Calculated properties

BaAgAsO4 (space group #112), on the lattice of BaAgPO4 by hybrid DFT (HSE06) => theoretical E_g (direct) 3.691 eV, median optical excitation energy 11.30 eV
CdBiO2F (space group P21/m) by r2SCAN+D3(BJ) => V/N 16.0 Å³/atom
Nb3Mn2Pd (space group #123) by OFR2 (remark: doubtful: it includes the strain energy of another functional's geometry) => formation energy from the elements -0.15 eV/atom
BaAuGe3 (space group #107) by LAK => mean density of states in a window of roughly ±0.2 eV centred on E_F 0.225 states/eV per atom
Fe2Pt3Pd7 (space group C2/m) by hybrid DFT (HSE06) => formation energy from the elements -0.29 eV/atom
ZrV2Se4Te2 (space group P3m1), no spin by rev-vdW-DF2 => mean density of states in a window of roughly ±0.4 eV centred on E_F 0.760 states/eV per atom, energy relative to the ferromagnetically initialized configuration 69.99 meV per V atom
C18H12F4 (space group #2) by GLLB-SC (remark: doubtful) => m_h* (harmonic average over directions) 0.647 m_e
InGa2BSb4 (space group #160) by optB88-vdW => formation energy from the elements 0.15 eV/atom
post-perovskite MgGeO3 (space group #63), -1% biaxial strain in the (001) plane by TASK => m_h* (harmonic average over directions) 1.679 m_e
Mg3CdGeO6 (space group #160) by PET-OMat-S (machine-learned potential) => isotropic shear modulus μ (Hill approximation) 23.29 GPa, Young's modulus E in the Hill approximation 65.26 GPa, C11 148.0 GPa, C12 94.24 GPa, C13 74.15 GPa, C33 212.8 GPa
Ti3Mo2 (space group R-3m) by SOGGA11 => mean density of states in a window of roughly ±0.2 eV centred on E_F 1.273 states/eV per atom
Y2ZrN3 (space group P-3m1) by DFT (r2SCAN) => V/N 13.6 Å³/atom
BSiSbN4 (space group #146) by optB88-vdW => theoretical bandgap energy 2.53 eV
LiCd2GaSe3S (space group #9) by DFT (r2SCAN) => m_h* (harmonic average over directions) 0.455 m_e, relative energy vs. the Cm ordering with 67% heteroatomic pairs 40.84 meV atom⁻¹
Mg2SiO4 (space group #164), -1.6% biaxial strain in the (0001) plane by r2SCANh => theoretical E_g (direct) 6.665 eV; vs measured: unstrained Mg2SiO4 (forsterite, Pnma): optical gap 7.5 eV (single crystal, onset of absorption, possibly excitonic, band gap may be higher, optical transmission)
Pb2SnZnS4 (space group #6) by PET-OMat-S (machine-learned potential) => V/N 29.5 Å³/atom
Ca2Zn4AlSn3 (space group #21) by DFT (r2SCAN) => isotropic shear modulus μ (Hill approximation) 16.77 GPa, Young's modulus E in the Hill approximation 45.88 GPa, ν_H 0.368, isotropic aggregate V_P 3.834 km s⁻¹, polycrystalline transverse sound velocity 1.751 km s⁻¹, θ_D^el 209.7 K
MgPb4SSe4 (space group #87), -0.5% biaxial strain in the (001) plane by DFT (r2SCAN) => m_e* 0.22 m_e
PAt3 (space group R-3), -0.75% biaxial strain in the (0001) plane by rev-vdW-DF2 => m_e* 0.23 m_e
Pb3SSeTe (space group Imm2), on the lattice of Sn3SSeTe by DFT (r2SCAN) => mean NN distance 2.990 Å, ⟨d⟩ from the Pb site to its 6 NNs 3.065 Å
La6Co2Pt (space group #162), on the lattice of La6Co2Ni by SOGGA => mean density of states in a window of roughly ±0.2 eV centred on E_F 1.070 states/eV per atom
In5N4P (space group #160), +2% uniaxial strain along [11-20] by PET-MAD-S 1.6 (machine-learned potential) => V/N 17.4 Å³/atom
W8Pt (space group I4/mmm) by optB88-vdW => mean density of states in a window of roughly ±0.2 eV centred on E_F 0.822 states/eV per atom
TaCrIr6 (space group #123) by MACE-MPA-0 (machine-learned potential) => C44 256.2 GPa, ν_H 0.242, isotropic aggregate V_P 5.750 km s⁻¹, polycrystalline transverse sound velocity 3.355 km s⁻¹, θ_D^el 452.6 K